DFT results

| formula | system | theory | remark | thermochemical reaction threshold ΔE(0 K) [eV] |
|---|---|---|---|---|
| gas-phase dissociative attachment (e + VO2(OH) → OH + VO2⁻) | - | r2SCAN-D4//ωB97X-D3(BJ) | not checked against measurements | 2.75 |
| gas-phase dissociative electron attachment e⁻ + tBuOH → tBu⁻ + OH | parent molecule: tert-butanol | B2GP-PLYP-D3(BJ)//ωB97X-D3(BJ) | not checked against measurements | 4.08 |
| Cl⁻ production by DEA to gas-phase Al(SiH3)Cl2 with Al(SiH3)Cl as the neutral fragment | - | B2GP-PLYP-D3(BJ)//ωB97X-D3(BJ) | not checked against measurements | 1.42 |
| gas-phase dissociative ionization e⁻ + Ru(acac)(cod) → Ru(cod) + acac⁺ (rearranged) + 2 e⁻ | acac: acetylacetonato, cod: 1,5-cyclooctadiene | ωB97M-V//ωB97X-D3(BJ) | not checked against measurements | 12.54 |
| the gas-phase dissociative ionization e⁻ + TiPhCl3 → TiPhCl2⁺ (rearranged) + Cl + 2 e⁻ | - | PBE0-D3(BJ)//ωB97X-D3(BJ) | not checked against measurements | 11.63 |
| the gas-phase dissociative ionization e⁻ + CH2FCH2F → CH2FCH2⁺ (rearranged) + F + 2 e⁻ | parent molecule: 1,2-difluoroethane | B2GP-PLYP-D3(BJ)//ωB97X-D3(BJ) | this method's mean absolute error is over its lab check's limit | 12.38 |
| gas-phase dissociative ionization e⁻ + RhMe → Rh + CH3⁺ + 2 e⁻ | - | CCSD(T)//ωB97X-D3(BJ) | not checked against measurements; a ground state's spin is unsure; an atom's spin-orbit lowering may be too small | 12.18 |
| gas-phase dissociative electron attachment e⁻ + AsH2(NEt2) → AsH(NEt2)⁻ + H | - | B2GP-PLYP-D3(BJ)//ωB97X-D3(BJ) | not checked against measurements | 1.84 |
| gas-phase ion-pair formation e⁻ + RhCp(C2H4)(CO) → RhCp(CO)⁻ + C2H4⁺ + e⁻ | - | PBE0-D3(BJ)//ωB97X-D3(BJ) | not checked against measurements | 10.77 |
| NCO⁻ formation from gaseous TeCl(NCO) by electron-induced ion-pair dissociation, leaving TeCl⁺ | - | CCSD(T)//ωB97X-D3(BJ) | not checked against measurements | 7.78 |
| F⁻ production by DEA to gas-phase BF2(NH3) with BF(NH3) as the neutral fragment | - | B2GP-PLYP-D3(BJ)//ωB97X-D3(BJ) | not checked against measurements; a ligand is only loosely held, with no true bond | 2.25 |
| electron-impact ion-pair formation from gas-phase VOF giving VF⁺ and O⁻ | - | B2GP-PLYP-D3(BJ)//ωB97X-D3(BJ) | not checked against measurements | 12.55 |
| gas-phase dissociative electron attachment e⁻ + RuMeCl → RuCl⁻ + CH3 | - | B2GP-PLYP-D3(BJ)//ωB97X-D3(BJ) | not checked against measurements; a ground state's spin is unsure | 0.77 |
| gas-phase dissociative ionization e⁻ + HfCpF3 → HfCpF2⁺ + F + 2 e⁻ | - | ωB97M-V//ωB97X-D3(BJ) | not checked against measurements | 13.44 |
| gas-phase dissociative electron attachment e⁻ + GeCl3(OiPr) → GeCl3⁻ + OiPr | - | PBE0-D3(BJ)//ωB97X-D3(BJ) | not checked against measurements | -0.23 |
| gas-phase dissociative electron attachment e⁻ + InCl2(NEtMe) → InCl(NEtMe)⁻ + Cl | - | PBE0-D3(BJ)//ωB97X-D3(BJ) | not checked against measurements | 1.22 |
| gas-phase ion-pair formation e⁻ + SnCl4(py) → SnCl3(py)⁺ + Cl⁻ + e⁻ | py: pyridine | PBE0-D3(BJ)//ωB97X-D3(BJ) | not checked against measurements | 6.21 |
| the gas-phase ion-pair formation e⁻ + CoHF2 → CoF2⁺ + H⁻ + e⁻ | - | r2SCAN-D4//ωB97X-D3(BJ) | not checked against measurements | 11.59 |
| the gas-phase dissociative electron attachment e⁻ + SnBr2I → SnBr2 + I⁻ | - | PBE0-D3(BJ)//ωB97X-D3(BJ) | not checked against measurements | -1.97 |
| gas-phase ion-pair formation e⁻ + GeH3(iPr) → GeH2(iPr)⁺ + H⁻ + e⁻ | - | ωB97M-V//ωB97X-D3(BJ) | not checked against measurements | 9.82 |
| gas-phase dissociative ionization e⁻ + SiMe2(OSiMe3)2 → (CH3)3SiOSi(CH3)2OSi(CH2)(CH3)2⁺ (rearranged) + H + 2 e⁻ | parent molecule: octamethyltrisiloxane | ωB97M-V//ωB97X-D3(BJ) | not checked against measurements | 10.06 |
| OCH2CF3⁻ formation from gaseous AlCl2(OCH2CF3) by electron-induced ion-pair dissociation, leaving AlCl2⁺ | - | PBE0-D3(BJ)//ωB97X-D3(BJ) | not checked against measurements | 10.34 |
| the gas-phase ion-pair formation e⁻ + PMe2(OtBu) → PMe2⁻ + OtBu⁺ (rearranged) + e⁻ | - | B2GP-PLYP-D3(BJ)//ωB97X-D3(BJ) | not checked against measurements | 8.97 |
| gas-phase reaction e + Si(O)HBr → SiOBr + H⁺ + 2e | - | CCSD(T)//ωB97X-D3(BJ) | not checked against measurements | 17.09 |